Computed values

| compound | symmetry | case | method | energy of a vacancy of Pt with the RPA's correction [eV] |
|---|---|---|---|---|
| tetragonal ScPt5Si | P4/mmm | neutral Pt vacancy defect | r²SCAN with the RPA's correction | 1.89 |